DFT results

monoclinic Al2GaPAs2 [Cm], selenium substitutional on phosphorus, 1 in 6 | r2SCAN | lattice constant a: 13.19 Å | lattice constant b: 3.975 Å | lattice constant c: 5.588 Å | mean distance from the doped site to its 4 nearest neighbours: 2.539 Å | change in volume per atom: 0.496 %
monoclinic Hf4Se3S5 [Cm], two-dimensional (2D) nanosheet, 2 layers | PBE+D3(BJ) | ionization potential: 5.87 eV
hexagonal-diamond Ge (11-20) [P63/mmc], 4.0 Å film, hydrogen-capped | PBEsol+D3(BJ) | ionization potential: 5.34 eV
tetragonal In2CaSi2 [P4mm] | rSCAN | density of states within about 0.4 eV of the Fermi level: 0.154 states/eV per atom
SnPtSe4 [P-3m1] | rVV10 | density of states within about 0.4 eV of the Fermi level: 0.237 states/eV per atom
rhombohedral Zn4CdS5 (11-20) [R3m], 5.8 Å film | r2SCAN | electron affinity: 3.48 eV
trigonal MoSeTe [P-3m1], neutral missing selenium atom, under +1.2% of biaxial strain in the (0001) plane (on the ordered crystal's own axes), 24-atom cell, from the pure elements | vdW-DF-C09 (remark: doubtful: it includes the strain energy of another functional's geometry) | formation energy: 3.68 eV
hcp Ni [P63/mmc], (10-10) surface, 10.8 Å film | PBE | surface energy: 1.96 J/m² [observed: Ni (Fm-3m): mean surface energy 2.385 J/m² (high temperature, printed temperature unit doubtful)]
hexagonal ReB2, molybdenum substitutional on rhenium, 12.5% Mo | optB88-vdW | density of states within about 0.4 eV of the Fermi level: 0.240 states/eV per atom
rhombohedral In8P3NAs4 [R3m] | PET-OMAD-S (machine-learned potential) | volume: 25.4 Å³ per atom
tetragonal TiHfO4 (110) [I41md], 4.7 Å film | PBEsol | surface energy: 1.00 J/m²
tetragonal BiGa2Se4 [P4/nnc], neutral gallium interstitial, 28-atom cell, from the pure elements | optB86b-vdW (remark: doubtful: it includes the strain energy of another functional's geometry) | formation energy: 0.69 eV